Computed values

* ordered PbTi₀.₅Hf₀.₅O₃ (space group Amm2): r²SCANh calculated VBM–CBM gap 3.4 eV
* MnNiZn2Te4 (space group Pmm2), -1% biaxial strain in the (001) plane: DFT (PBE) (remark: doubtful) calculated VBM–CBM gap 0.0 eV